r²SCAN predicts that TlAgS2 in P2/c, no. 13 has a heat of formation of -0.17 eV atom⁻¹.
r²SCAN predicts that W2CuSn in P3, no. 143 has a cell volume per atom of 19.3 A^3/atom.
r²SCAN gives Nb3N4 in Pnnm, no. 58 a mass per unit volume of 6.86 g/cm3, a decomposition energy (negative if stable) of 62 meV per atom, a cohesive energy (E_coh) of 6.65 eV atom⁻¹ and a N(EF) of 0.49 per eV per atom.
r²SCAN+U gives KNa2Tl5Co4W4O20 in P1, no. 1 a heat of formation of -1.69 eV atom⁻¹.
isotropic Eliashberg theory in r²SCAN predicts that MoB in I41/amd has a r2SCAN superconducting transition temperature from isotropic Eliashberg theory of 0.7 K.
r²SCAN gives ScAsO4 in I41/a a magnetic moment per atom of 0.00 μ_B/atom.
HSE predicts that Lu2Sc6AlN9 in R-3, no. 148 has a magnetic moment per atom of 0.00 μ_B/atom.
r²SCAN gives LiMgGaAlPbBi in P21/m, no. 11 a cell volume per atom of 24.3 A^3/atom.
HSE gives Li2FeO3 in C2/m a cell volume per atom of 8.5 A^3/atom.
HSE gives CsMnTe2 in I-4m2, no. 119 a heat of formation of -0.73 eV atom⁻¹.
r²SCAN gives the (311) surface of NiSi2 in Fm-3m (no spin) a surface formation energy of 1.39 J m-2.
r²SCAN+rVV10 predicts that Zr2TiO6 in P21/c has a calculated minimum direct band gap of 3.67 eV.